Q: What does transition-state theory on r²SCAN+rVV10 give for the reaction MoCl5 → MoCl4* + Cl* at a full inhibitor layer of 1,3-diisopropylimidazol-2-ylidene (bound by IiPr → C9H15N2* + ½ H2; 2.0 per nm²) on pristine Mo(110) (cell footprint 1.54 nm², gas pressure set to 10 Pa) (remark: not checked against measurements; each molecule is taken to wait as the bound ion; from a constrained structure, not a true saddle; the adsorbed precursor is ionized, so this holds only at about one per cell; the reference layer relaxed to a lower form; with estimated vibrations)?
A: The log10 of the prefactor of the reaction from the adsorbed state in s⁻¹ (400 °C) is 12.0, the log10 of the rate constant of the reaction from the adsorbed state in s⁻¹ (400 °C) is 12.0 and the log10 of the forward rate per site in s⁻¹, ignoring the reverse reaction (400 °C) is 4.1.

Q: What does r²SCAN+rVV10 give for the reaction [C4H9S]* + HfCp2Me2 → Me* + [C4H9S]Hf(C5H5)2Me (HfCp2Me2 = bis(cyclopentadienyl)dimethylhafnium) at a full inhibitor layer of butanethiol (bound by BuSH → C4H9S* + ½ H2; 5.7 per nm²), less one molecule per cell, on pristine Ru(0001) (surface cell area 1.57 nm²) (remark: not checked against measurements)?
A: The reaction energy (from the separated reactants to the adsorbed products) is 2.33 eV.

Q: What does transition-state theory on r²SCAN+rVV10 give for the reaction [C4H4N]* + Mo(CO)6 → [C4H4N]Mo(CO)5* + CO at a full inhibitor layer of pyrrole (bound by pyrrole → C4H4N* + ½ H2; 3.9 per nm²) on clean TiN(100) (cell footprint 1.78 nm², gas pressure set to 10 Pa) (remark: not checked against measurements; an unconfirmed saddle; other bonds change too; with estimated vibrations)?
A: The log10 of the reverse rate constant in s⁻¹ (250 °C) is 8.8.

Task: estimate the transition-state theory on rev-vdW-DF2//r²SCAN+rVV10 result for the reaction Si-H* + MoO2Cl2 → Si-Cl* + MoHO2Cl on Si(110) covered by a monolayer of hydrogen (one atom bound to each uppermost Si) (cell footprint 1.25 nm², gas pressure set to 10 Pa) (remark: this method missed its lab check on sticking probabilities).
Answer: log10 of the net rate per site in s⁻¹, ignoring competing reactions (150 °C) -12.2

Task: estimate the transition-state theory on rev-vdW-DF2//r²SCAN+rVV10 result for the reaction O-[C3H9Si]* + Hf(NMe2)4 → O-Hf(NMe2)3* + [C3H9Si]NMe2 (Hf(NMe2)4 = tetrakis(dimethylamido)hafnium) at a full inhibitor layer of (dimethylamino)trimethylsilane (bound by SiMe3(NMe2) → SiC3H9* + C2H6N*; 0.8 per nm²) on pristine amorphous HfO2 (cell footprint 1.19 nm², gas pressure set to 10 Pa) (remark: not checked against measurements; one patch of a glass that a learned potential made; with estimated vibrations).
Answer: Arrhenius activation energy of the reaction from the adsorbed state (250 °C) 1.22 eV, log10 of the rate constant of the reaction from the adsorbed state in s⁻¹ (250 °C) 1.3, log10 of the reverse rate constant in s⁻¹ (250 °C) -0.8 and log10 of the reaction probability per collision (250 °C) -11.4

Task: estimate the transition-state theory on ωB97M-V//r²SCAN+rVV10 result for tricarbonyl(trimethylenemethane)ruthenium adsorbed on a full inhibitor layer of (dimethylamino)trimethylsilane (bound by SiMe3(NMe2) → SiMe3(NMe2)*; 0.9 per nm²) on F-terminated amorphous Al2O3 (7.2 F nm⁻²) (cell footprint 1.11 nm², gas pressure set to 10 Pa) (remark: not checked against measurements; one patch of a glass that a learned potential made; the slab has a lower form; with estimated vibrations).
Answer: log10 of the equilibrium fractional coverage by the intact molecule, ignoring reactions (250 °C) -5.4

Task: estimate the transition-state theory on rev-vdW-DF2//r²SCAN+rVV10 result for the reaction MoCl5 → MoCl4* + Cl* at a full inhibitor layer of 1,2-ethanedithiol (bound by ethanedithiol → C2H5S2* + ½ H2; 3.4 per nm²), less one molecule per cell, on pristine W(110) (cell footprint 1.48 nm², gas pressure set to 10 Pa) (remark: not checked against measurements; an unconfirmed saddle; other bonds change too; the inhibitors move aside, over an unknown barrier; the product can fall back, so it assumes a further step that takes 1 s; with estimated vibrations).
Answer: log10 of the net rate per site in s⁻¹, ignoring competing reactions (250 °C) 3.6, log10 of the net rate per site in s⁻¹, ignoring competing reactions (400 °C) 3.0 and log10 of the net rate per site in s⁻¹, ignoring competing reactions (550 °C) 2.7

Q: What does ωB97M-V//r²SCAN+rVV10 give for the reaction Ru(tmm)(CO)3 → Ru(tmm)(CO)2* + CO (Ru(tmm)(CO)3 = tricarbonyl(trimethylenemethane)ruthenium) at a full inhibitor layer of (dimethylamino)dimethyl(octyl)silane (bound by SiMe2(nOct)(NMe2) + H* → SiC10H23* + C2H7N; 2.8 per nm²), less one molecule per cell, on amorphous SiO2 film surface with an areal OH density of 4.1/nm² (surface cell area 1.45 nm²) (remark: not checked against measurements; an unconfirmed saddle; one patch of a glass that a learned potential made; the reference layer relaxed to a lower form; the slab has a lower form)?
A: The transition-state energy (relative to the separated reactants) is 0.98 eV, the activation barrier (from the adsorbed state) is 1.77 eV and the shift of the transition-state energy by the inhibitor (inhibited less uninhibited surface, each at its best site) is 0.14 eV.

Task: estimate the transition-state theory on rev-vdW-DF2//r²SCAN+rVV10 result for the reaction Ru(acac)2(CO)2 → Ru(acac)(CO)2* + acac* (Ru(acac)2(CO)2 = bis(acetylacetonato)dicarbonylruthenium) on amorphous TiO2 film surface with an areal OH density of 4.1/nm² (cell footprint 1.46 nm², gas pressure set to 10 Pa) (remark: this method missed its lab check on sticking probabilities; a lower, reacted state exists; one patch of a glass that a learned potential made; the product can fall back, so it assumes a further step that takes 1 s; the saddle may be that of another motion).
Answer: log10 of the net rate per site in s⁻¹, ignoring competing reactions (150 °C) -10.4, log10 of the net rate per site in s⁻¹, ignoring competing reactions (250 °C) -11.7, log10 of the net rate per site in s⁻¹, ignoring competing reactions (350 °C) -12.6 and log10 of the net rate per site in s⁻¹, ignoring competing reactions (450 °C) -13.3

Task: estimate the transition-state theory on HSE06-D3(BJ)//r²SCAN+rVV10 result for the reaction N-H* + APTES → N-Si(OEt)2(C3H8N)* + EtOH (APTES = (3-aminopropyl)triethoxysilane) on a-Si3N4 with an areal density of 4.3 per nm² for NH2 and 4.3 per nm² for NH (cell footprint 1.16 nm², gas pressure set to 10 Pa) (remark: r2SCAN+rVV10 missed its lab check on sticking probabilities; a higher saddle may lie on the way; an unconfirmed saddle; an upper limit; crowded by its periodic images; from a constrained structure, not a true saddle; its edge-sharing tetrahedra may be unusually reactive; one patch of a glass that a learned potential made; the slab has a lower form; with estimated vibrations).
Answer: log10 of the net rate per site in s⁻¹, ignoring competing reactions (150 °C) -5.4, log10 of the net rate per site in s⁻¹, ignoring competing reactions (250 °C) -5.1 and log10 of the net rate per site in s⁻¹, ignoring competing reactions (350 °C) -5.0

Task: estimate the optB88-vdW//r²SCAN+rVV10 result for the reaction Ru(tmm)(CO)3 → C7H5O3Ru* + H* (by C-H scission; Ru(tmm)(CO)3 = tricarbonyl(trimethylenemethane)ruthenium) on W-terminated WC(0001), bare (surface cell area 0.88 nm²) (remark: r2SCAN+rVV10 missed its lab check on barriers).
Answer: transition-state energy (relative to the separated reactants) -4.97 eV

Q: What does transition-state theory on ωB97M-V//r²SCAN+rVV10 give for the reaction MoCp2H2 → MoH(C5H5)2* + H* (MoCp2H2 = bis(cyclopentadienyl)dihydridomolybdenum) on amorphous Ta2O5 with 4.7 OH per nm² (1.27 nm² cell, gas at 10 Pa) (remark: r2SCAN+rVV10 missed its lab check on sticking probabilities; one patch of a glass that a learned potential made; the product can fall back, so it assumes a further step that takes 1 s; the slab has a lower form; with estimated vibrations)?
A: The log10 of the net rate per site in s⁻¹, ignoring competing reactions (150 °C) is -11.3, the log10 of the net rate per site in s⁻¹, ignoring competing reactions (250 °C) is -9.6, the log10 of the net rate per site in s⁻¹, ignoring competing reactions (350 °C) is -10.2 and the log10 of the net rate per site in s⁻¹, ignoring competing reactions (450 °C) is -10.7.

Q: What does rev-vdW-DF2//r²SCAN+rVV10 give for the reaction [C4H9S]* + Ru(EtCp)2 → EtCp* + [C4H9S]Ru(EtCp) (Ru(EtCp)2 = bis(ethylcyclopentadienyl)ruthenium) at a full inhibitor layer of butanethiol (bound by BuSH + OH* → C4H9S* + H2O; 5.5 per nm²), less one molecule per cell, on hydroxyl-covered wurtzite ZnO(0001) (bridging OH coverage 5.6 nm⁻²) (surface cell area 1.44 nm²) (remark: not checked against measurements; from a constrained structure, not a true saddle; the polar slab has an unscreened field)?
A: The transition-state energy (relative to the separated reactants) is 5.26 eV and the activation barrier (from the adsorbed state) is 5.77 eV.

Task: estimate the optB88-vdW//r²SCAN+rVV10 result for the reaction O-[C4H12NSi]* + Hf(NMe2)4 → O-Hf(NMe2)3* + [C4H12NSi]NMe2 (Hf(NMe2)4 = tetrakis(dimethylamido)hafnium) at a full inhibitor layer of bis(dimethylamino)dimethylsilane (bound by SiMe2(NMe2)2 + H* → SiC4H12N* + C2H7N; 2.8 per nm²), less one molecule per cell, on wurtzite CoO(0001) with 5.7 bridging OH per nm² (a model of cobalt's native oxide) (1.40 nm² cell) (remark: not checked against measurements; this method nearly closes the oxide's gap).
Answer: reaction energy (from the separated reactants to the separated products) -0.34 eV

Q: What does transition-state theory on rev-vdW-DF2//r²SCAN+rVV10 give for the reaction O-H* + Ru(tmm)(CO)3 → O-Ru(CO)3(tmm·H)* (Ru(tmm)(CO)3 = tricarbonyl(trimethylenemethane)ruthenium) at a full inhibitor layer of pyridine (bound by pyridine → C5H4N* + H*; 2.0 per nm²) on amorphous MoO3 surface bearing 4.1 OH groups per square nanometer, a model of the native oxide on Mo metal (cell footprint 1.46 nm², gas pressure set to 10 Pa) (remark: not checked against measurements; a structure isn't fully relaxed; from a constrained structure, not a true saddle; its electronic state is in doubt; one patch of a glass that a learned potential made; the product can fall back, so it assumes a further step that takes 1 s; with estimated vibrations)?
A: The log10 of the net rate per site in s⁻¹, ignoring competing reactions (150 °C) is -6.2, the log10 of the net rate per site in s⁻¹, ignoring competing reactions (250 °C) is -7.6 and the log10 of the net rate per site in s⁻¹, ignoring competing reactions (350 °C) is -8.5.

Q: What does RPBE//r²SCAN+rVV10 give for the reaction HfCp(OMe)3 → Hf(C5H5)(OMe)2* + OMe* (HfCp(OMe)3 = (cyclopentadienyl)trimethoxohafnium) on bare cubic-phase TaN(100) with a distortion (surface cell area 1.54 nm²) (remark: not checked against measurements; a structure isn't fully relaxed; its electronic state is in doubt; the ideal slab's distortion is peculiar to this cell)?
A: The reaction energy (from the separated reactants to the adsorbed products, with the surface annealed) is -0.70 eV.